| Formula | Case | Functional | Remark | Result |
|---|---|---|---|---|
| gallium phosphide | point defect S_P, charge +1, atom: Ga with 3 P at 2.34 Å and 1 S at 2.45 Å, 2.5 Å from the defect | PBEsol ΔSCF on r2SCAN geometries | such values missed their lab check, which had only other elements; one k-point can split like atoms by about 0.3 eV | Ga 2p core-level shift (CLS) referenced to the ideal bulk crystal 0.63 eV |
| amorphous In-Ga-Zn-O (In:Ga:Zn = 3:2:1) | Ga atom (neighbours O at 1.85, 1.85, 1.86 and 1.89 Å; nearest metal Ga at 3.21 Å; 2.63 Å from the defect) at interstitial H (charge +1; as a hydroxyl; nearest metals Zn at 2.4 Å, In at 2.5 Å, Zn at 2.5 Å, Ga at 2.6 Å and Zn at 2.7 Å) | HSE06 ΔSCF on r2SCAN geometries | not checked against measurements; a learned potential made the glass; without the cell's charged background, about 0.2 eV higher per unit of positive charge | Ga 2p chemical shift in binding energy, referenced to the average of all Ga sites in the defect-free film 0.26 eV |